Si–C bond cleavage by aqueous NH2O⁻ in the low-k organosilicate cluster model Si(OH)F2-CH3, associative pathway, 3 additional explicit waters, etchant concentration 1 mol/L by DLPNO-CCSD(T)/CBS//B3LYP-D4 plus ωB97M-V/SMD solvation (remark: this method missed its lab check) → ΔG(separated reactants → reactant complex) at 25 °C -28.7 kJ/mol, Gibbs energy of the first transition state relative to the separated reactants (2 Si-O bonds form and H transfer, 25 °C) 80.3 kJ/mol, Gibbs free energy of the intermediate (adduct) relative to the separated reactants at 25 °C 28.2 kJ/mol, Gibbs free energy change ΔG on going from the separated reactants to the second TS (Si–C scission and hydrogen transfer) at 25 °C 97.8 kJ/mol, Gibbs free energy of the product complex relative to the separated reactants at 25 °C -128.8 kJ/mol